Calculated properties

2H-CuYO2, Pb incorporated on the Cu sublattice, 1/8 substitution by PET-OMat-S (machine-learned potential) → substitution energy 1.35 eV
Pt8NbTa3 (Immm, no. 71) by HSE → computed VBM–CBM gap 0.00 eV
ZnPt5Ti4 (P4/mmm, no. 123) by SevenNet-l3i5 (machine-learned potential) → elastic tensor component C44 55.45 GPa, Poisson's ratio (Voigt–Reuss–Hill average) 0.388, polycrystalline longitudinal sound velocity 4.018 km/s, polycrystalline transverse sound velocity 1.721 km/s, ΘD (elastic) 232.0 K
Cr3Mo4 (P6/mmm, no. 191), neutral Cr vacancy defect, 28-atom host supercell by r²SCAN → avg. 1NN radial relaxation around the defect (+ outward, − inward) -0.047 angstrom, displacement d_max of the most displaced host atom 0.098 angstrom